First-principles data

Nb2SnC MAX phase (space group P63/mmc), averaged over orientations, single crystal with fully diffuse surfaces
functional: RPBE + a Boltzmann size-effect model
remark: not checked against measurements; its bulk resistivity comes from a calculation that missed its lab check
electrical resistivity as a 5 nm thin film at 295 K: 31.3 micro-ohm cm
electrical resistivity as a 10 nm thin film at 295 K: 25.0 micro-ohm cm
electrical resistivity as a 20 nm thin film at 295 K: 21.8 micro-ohm cm
electrical resistivity as a 50 nm thin film at 295 K: 19.9 micro-ohm cm

AgAuZn2 (space group Fm-3m), averaged over orientations, single crystal with fully diffuse surfaces
functional: r²SCAN + a Boltzmann size-effect model
remark: not checked against measurements; its bulk resistivity comes from a calculation that missed its lab check
electrical resistivity as a 5 nm thin film at 295 K: 14.4 micro-ohm cm
electrical resistivity as a 10 nm thin film at 295 K: 10.6 micro-ohm cm
electrical resistivity as a 20 nm thin film at 295 K: 8.50 micro-ohm cm
electrical resistivity as a 50 nm thin film at 295 K: 7.24 micro-ohm cm

Al2Pd (space group Fm-3m), (001) single crystal, transport along [110], fully diffuse surface scattering (p = 0)
functional: r²SCAN + a Boltzmann size-effect model
remark: not checked against measurements; its bulk resistivity comes from a calculation that missed its lab check
electrical resistivity as a 5 nm thin film at 295 K: 14.4 micro-ohm cm
electrical resistivity as a 10 nm thin film at 295 K: 10.6 micro-ohm cm
electrical resistivity as a 20 nm thin film at 295 K: 8.44 micro-ohm cm

MgRu2Sc3 (space group P4/mmm), orientation-averaged, single crystal, diffuse surface scattering (p = 0)
functional: RPBE + a Boltzmann size-effect model
remark: not checked against measurements; its bulk resistivity comes from a calculation that missed its lab check
electrical resistivity as a 5 nm thin film at 295 K: 26.2 micro-ohm cm
electrical resistivity as a 10 nm thin film at 295 K: 19.5 micro-ohm cm
electrical resistivity as a 20 nm thin film at 295 K: 16.0 micro-ohm cm
electrical resistivity as a 50 nm thin film at 295 K: 14.0 micro-ohm cm

L10 CuAu (space group P4/mmm), (101) top surface, current along [010], single crystal with fully diffuse surfaces
functional: RPBE + a Boltzmann size-effect model
remark: not checked against measurements; its bulk resistivity comes from a calculation that missed its lab check; the lattice has imaginary phonons at 295 K in one or more functionals
electrical resistivity as a 5 nm thin film at 295 K: 8.93 micro-ohm cm
electrical resistivity as a 10 nm thin film at 295 K: 6.50 micro-ohm cm
electrical resistivity as a 20 nm thin film at 295 K: 5.08 micro-ohm cm

Mg2Ni3Si (space group R-3m), (10-10) top surface, current along [-12-10], single crystal with fully diffuse surfaces
functional: r²SCAN + a Boltzmann size-effect model
remark: not checked against measurements; its bulk resistivity comes from a calculation that missed its lab check
electrical resistivity as a 5 nm thin film at 295 K: 46.2 micro-ohm cm
electrical resistivity as a 10 nm thin film at 295 K: 34.9 micro-ohm cm
electrical resistivity as a 20 nm thin film at 295 K: 28.9 micro-ohm cm

C49 Si2Ti, single-crystalline, (111) top surface, in-plane current with I ⟂ [10-1], specularity parameter p = 0 at all surfaces
functional: r²SCAN + a Boltzmann size-effect model
remark: not checked against measurements; its bulk resistivity comes from a calculation that missed its lab check
electrical resistivity as a 5 nm thin film at 295 K: 83.1 micro-ohm cm
electrical resistivity as a 10 nm thin film at 295 K: 60.7 micro-ohm cm
electrical resistivity as a 20 nm thin film at 295 K: 48.3 micro-ohm cm

ThCr2Si2-type Ir2Si2Y, (001) single crystal, transport along [100], fully diffuse surface scattering (p = 0)
functional: r²SCAN + a Boltzmann size-effect model
remark: not checked against measurements; its bulk resistivity comes from a calculation that missed its lab check
electrical resistivity as a 5 nm thin film at 295 K: 49.3 micro-ohm cm
electrical resistivity as a 10 nm thin film at 295 K: 37.7 micro-ohm cm
electrical resistivity as a 20 nm thin film at 295 K: 31.2 micro-ohm cm

CrB-type ZrAl (space group Cmcm), (010) top surface, current along [100], single crystal with fully diffuse surfaces
functional: r²SCAN + a Boltzmann size-effect model
remark: not checked against measurements; its bulk resistivity comes from a calculation that missed its lab check
electrical resistivity as a 5 nm thin film at 295 K: 22.0 micro-ohm cm
electrical resistivity as a 10 nm thin film at 295 K: 19.5 micro-ohm cm
electrical resistivity as a 20 nm thin film at 295 K: 18.3 micro-ohm cm

MoPt2 (space group Immm), (100) top surface, current along [010], single crystal with fully diffuse surfaces
functional: PBEsol + a Boltzmann size-effect model
remark: not checked against measurements; its bulk resistivity comes from a calculation that missed its lab check; the lattice has imaginary phonons at 295 K in one or more functionals
electrical resistivity as a 5 nm thin film at 295 K: 31.8 micro-ohm cm
electrical resistivity as a 10 nm thin film at 295 K: 24.6 micro-ohm cm
electrical resistivity as a 20 nm thin film at 295 K: 20.9 micro-ohm cm

Ni3Si (space group Pm-3m), orientation-averaged, single crystal, diffuse surface scattering (p = 0)
functional: RPBE + a Boltzmann size-effect model
remark: not checked against measurements; its bulk resistivity comes from a calculation that missed its lab check
electrical resistivity as a 5 nm thin film at 295 K: 75.6 micro-ohm cm
electrical resistivity as a 10 nm thin film at 295 K: 60.2 micro-ohm cm
electrical resistivity as a 20 nm thin film at 295 K: 51.9 micro-ohm cm
electrical resistivity as a 50 nm thin film at 295 K: 46.7 micro-ohm cm

NRe3 (space group P-6m2), orientation-averaged, single crystal, diffuse surface scattering (p = 0)
functional: RPBE + a Boltzmann size-effect model
remark: not checked against measurements; its bulk resistivity comes from a calculation that missed its lab check
electrical resistivity as a 5 nm thin film at 295 K: 25.3 micro-ohm cm
electrical resistivity as a 10 nm thin film at 295 K: 20.5 micro-ohm cm
electrical resistivity as a 20 nm thin film at 295 K: 18.1 micro-ohm cm
electrical resistivity as a 50 nm thin film at 295 K: 16.8 micro-ohm cm

CrB-type CaSi, (101) single crystal, transport along [10-1], fully diffuse surface scattering (p = 0)
functional: r²SCAN + a Boltzmann size-effect model
remark: not checked against measurements; its bulk resistivity comes from a calculation that missed its lab check
electrical resistivity as a 5 nm thin film at 295 K: 66.3 micro-ohm cm
electrical resistivity as a 10 nm thin film at 295 K: 50.0 micro-ohm cm
electrical resistivity as a 20 nm thin film at 295 K: 41.2 micro-ohm cm

Ni3Sn (space group Pmmn), (101) top surface, current along [010], single crystal, fully diffuse surfaces, setting with a < b
functional: r²SCAN + a Boltzmann size-effect model
remark: not checked against measurements; its bulk resistivity comes from a calculation that missed its lab check
electrical resistivity as a 5 nm thin film at 295 K: 25.8 micro-ohm cm
electrical resistivity as a 10 nm thin film at 295 K: 17.8 micro-ohm cm
electrical resistivity as a 20 nm thin film at 295 K: 13.4 micro-ohm cm

CrB-type AlHf, single-crystalline, (011) top surface, in-plane current with I ⟂ [100], specularity parameter p = 0 at all surfaces
functional: r²SCAN + a Boltzmann size-effect model
remark: not checked against measurements; its bulk resistivity comes from a calculation that missed its lab check
electrical resistivity as a 5 nm thin film at 295 K: 61.4 micro-ohm cm
electrical resistivity as a 10 nm thin film at 295 K: 52.2 micro-ohm cm
electrical resistivity as a 20 nm thin film at 295 K: 47.4 micro-ohm cm

B2CoW2 (space group Immm), orientation-averaged, single crystal, diffuse surface scattering (p = 0)
functional: RPBE + a Boltzmann size-effect model
remark: not checked against measurements; its bulk resistivity comes from a calculation that missed its lab check
electrical resistivity as a 5 nm thin film at 295 K: 31.6 micro-ohm cm
electrical resistivity as a 10 nm thin film at 295 K: 25.7 micro-ohm cm
electrical resistivity as a 20 nm thin film at 295 K: 22.7 micro-ohm cm
electrical resistivity as a 50 nm thin film at 295 K: 21.1 micro-ohm cm

Ag2Ge2Sr (space group I4/mmm), orientation-averaged, single crystal, diffuse surface scattering (p = 0)
functional: r²SCAN + a Boltzmann size-effect model
remark: not checked against measurements; its bulk resistivity comes from a calculation that missed its lab check
electrical resistivity as a 5 nm thin film at 295 K: 29.0 micro-ohm cm
electrical resistivity as a 10 nm thin film at 295 K: 21.4 micro-ohm cm
electrical resistivity as a 20 nm thin film at 295 K: 17.3 micro-ohm cm
electrical resistivity as a 50 nm thin film at 295 K: 14.9 micro-ohm cm

epsilon-Cu3Sn (space group Pmmn), (011) top surface, current along [100], single crystal, fully diffuse surfaces, setting with a < b
functional: r²SCAN + a Boltzmann size-effect model
remark: not checked against measurements; its bulk resistivity comes from a calculation that missed its lab check
electrical resistivity as a 5 nm thin film at 295 K: 13.0 micro-ohm cm
electrical resistivity as a 10 nm thin film at 295 K: 9.39 micro-ohm cm
electrical resistivity as a 20 nm thin film at 295 K: 7.38 micro-ohm cm

Ni4SiY (space group Cmmm), (011) top surface, current along [100], single crystal, fully diffuse surfaces, setting with a < b
functional: r²SCAN + a Boltzmann size-effect model
remark: not checked against measurements; its bulk resistivity comes from a calculation that missed its lab check
electrical resistivity as a 5 nm thin film at 295 K: 36.3 micro-ohm cm
electrical resistivity as a 10 nm thin film at 295 K: 27.7 micro-ohm cm
electrical resistivity as a 20 nm thin film at 295 K: 23.2 micro-ohm cm

Rh2Si2Y (space group I4/mmm), single-crystalline, (111) top surface, in-plane current with I ⟂ [1-10], specularity parameter p = 0 at all surfaces
functional: r²SCAN + a Boltzmann size-effect model
remark: not checked against measurements; its bulk resistivity comes from a calculation that missed its lab check
electrical resistivity as a 5 nm thin film at 295 K: 23.0 micro-ohm cm
electrical resistivity as a 10 nm thin film at 295 K: 18.0 micro-ohm cm
electrical resistivity as a 20 nm thin film at 295 K: 15.4 micro-ohm cm

Mo3B2 (space group P4/mbm), (101) top surface, current in that plane and perpendicular to [010], single crystal with fully diffuse surfaces
functional: r²SCAN + a Boltzmann size-effect model
remark: not checked against measurements; its bulk resistivity comes from a calculation that missed its lab check
electrical resistivity as a 5 nm thin film at 295 K: 27.6 micro-ohm cm
electrical resistivity as a 10 nm thin film at 295 K: 24.1 micro-ohm cm
electrical resistivity as a 20 nm thin film at 295 K: 22.4 micro-ohm cm

Heusler CuRh2Sn (space group Fm-3m), orientation-averaged, single crystal, diffuse surface scattering (p = 0)
functional: r²SCAN + a Boltzmann size-effect model
remark: not checked against measurements; its bulk resistivity comes from a calculation that missed its lab check
electrical resistivity as a 5 nm thin film at 295 K: 16.8 micro-ohm cm
electrical resistivity as a 10 nm thin film at 295 K: 11.3 micro-ohm cm
electrical resistivity as a 20 nm thin film at 295 K: 8.14 micro-ohm cm
electrical resistivity as a 50 nm thin film at 295 K: 6.02 micro-ohm cm

purple gold (Al2Au), orientation-averaged, single crystal, diffuse surface scattering (p = 0)
functional: RPBE + a Boltzmann size-effect model
remark: not checked against measurements; its bulk resistivity comes from a calculation that missed its lab check
electrical resistivity as a 5 nm thin film at 295 K: 16.0 micro-ohm cm
electrical resistivity as a 10 nm thin film at 295 K: 11.4 micro-ohm cm
electrical resistivity as a 20 nm thin film at 295 K: 8.92 micro-ohm cm
electrical resistivity as a 50 nm thin film at 295 K: 7.35 micro-ohm cm

Al3Ni (space group Pnma), (100) top surface, current in that plane and perpendicular to [001], single crystal with fully diffuse surfaces
functional: r²SCAN + a Boltzmann size-effect model
remark: not checked against measurements; its bulk resistivity comes from a calculation that missed its lab check
electrical resistivity as a 5 nm thin film at 295 K: 21.5 micro-ohm cm
electrical resistivity as a 10 nm thin film at 295 K: 17.0 micro-ohm cm
electrical resistivity as a 20 nm thin film at 295 K: 14.6 micro-ohm cm

B19 AuCd (space group Pmma), single-crystalline, (101) top surface, in-plane current with I ⟂ [010], specularity parameter p = 0 at all surfaces
functional: r²SCAN + a Boltzmann size-effect model
remark: not checked against measurements; its bulk resistivity comes from a calculation that missed its lab check
electrical resistivity as a 5 nm thin film at 295 K: 16.7 micro-ohm cm
electrical resistivity as a 10 nm thin film at 295 K: 12.2 micro-ohm cm
electrical resistivity as a 20 nm thin film at 295 K: 9.80 micro-ohm cm

CuS2 (space group Pnnm), (010) top surface, current in that plane and perpendicular to [001], single crystal with fully diffuse surfaces
functional: r²SCAN + a Boltzmann size-effect model
remark: not checked against measurements; its bulk resistivity comes from a calculation that missed its lab check
electrical resistivity as a 5 nm thin film at 295 K: 23.2 micro-ohm cm
electrical resistivity as a 10 nm thin film at 295 K: 20.2 micro-ohm cm
electrical resistivity as a 20 nm thin film at 295 K: 18.6 micro-ohm cm

LaPt (space group Cmcm), single-crystalline, (011) top surface, in-plane current with I ⟂ [100], specularity parameter p = 0 at all surfaces
functional: r²SCAN + a Boltzmann size-effect model
remark: not checked against measurements; its bulk resistivity comes from a calculation that missed its lab check
electrical resistivity as a 5 nm thin film at 295 K: 40.6 micro-ohm cm
electrical resistivity as a 10 nm thin film at 295 K: 31.9 micro-ohm cm
electrical resistivity as a 20 nm thin film at 295 K: 27.5 micro-ohm cm

Mo2Zr Laves phase, (001) single crystal, transport along [110], fully diffuse surface scattering (p = 0)
functional: r²SCAN + a Boltzmann size-effect model
remark: not checked against measurements; its bulk resistivity comes from a calculation that missed its lab check
electrical resistivity as a 5 nm thin film at 295 K: 24.1 micro-ohm cm
electrical resistivity as a 10 nm thin film at 295 K: 18.8 micro-ohm cm
electrical resistivity as a 20 nm thin film at 295 K: 15.8 micro-ohm cm

YCo2Si2 (space group I4/mmm), (001) top surface, current along [100], single crystal with fully diffuse surfaces
functional: r²SCAN + a Boltzmann size-effect model
remark: not checked against measurements; its bulk resistivity comes from a calculation that missed its lab check
electrical resistivity as a 5 nm thin film at 295 K: 33.8 micro-ohm cm
electrical resistivity as a 10 nm thin film at 295 K: 26.1 micro-ohm cm
electrical resistivity as a 20 nm thin film at 295 K: 21.4 micro-ohm cm

CaZn2Al2 (space group I4/mmm), (100) top surface, current in that plane and perpendicular to [010], single crystal with fully diffuse surfaces
functional: r²SCAN + a Boltzmann size-effect model
remark: not checked against measurements; its bulk resistivity comes from a calculation that missed its lab check
electrical resistivity as a 5 nm thin film at 295 K: 17.6 micro-ohm cm
electrical resistivity as a 10 nm thin film at 295 K: 14.5 micro-ohm cm
electrical resistivity as a 20 nm thin film at 295 K: 12.6 micro-ohm cm

AlB2-type B2V, orientation-averaged, single crystal, diffuse surface scattering (p = 0)
functional: r²SCAN + a Boltzmann size-effect model
remark: not checked against measurements; its bulk resistivity comes from a calculation that missed its lab check
electrical resistivity as a 5 nm thin film at 295 K: 15.0 micro-ohm cm
electrical resistivity as a 10 nm thin film at 295 K: 11.6 micro-ohm cm
electrical resistivity as a 20 nm thin film at 295 K: 9.74 micro-ohm cm
electrical resistivity as a 50 nm thin film at 295 K: 8.68 micro-ohm cm

D022 Al3Ti (space group I4/mmm), (100) top surface, current along [010], single crystal with fully diffuse surfaces, D022 structure
functional: r²SCAN + a Boltzmann size-effect model
remark: not checked against measurements; its bulk resistivity comes from a calculation that missed its lab check
electrical resistivity as a 5 nm thin film at 295 K: 28.3 micro-ohm cm
electrical resistivity as a 10 nm thin film at 295 K: 19.3 micro-ohm cm
electrical resistivity as a 20 nm thin film at 295 K: 14.2 micro-ohm cm